DFT results

Within DFT (PBEsol), Si$_3$As$_4$ in P31c is found to have an E$_f$ of 0.1 eV per atom.
Within PW91, TaNb3C2N2 in C2/m is found to have an electronic density of states near the Fermi level (within about 0.2 eV) of 0.351 states/eV per atom.